## ZnO2 [Pa-3], Fe substituting for Zn, 25% Fe
DFT (r2SCAN) results
lattice constant a: 4.818 Å
doped-site bond distance d_avg, averaged over the 6 nearest neighbours: 1.839 Å
volume change per atom: -3.350 %

## wolframite-type NiMoO₄, point defect Pb_Ni, 1 out of 4
DFT (r2SCAN) results
remark: not the ground state
lattice constant a: 4.743 Å
unit-cell edge length b: 5.747 Å
c: 5.020 Å
doped-site bond distance d_avg, averaged over the 6 nearest neighbours: 2.378 Å
volume change per atom: 8.706 %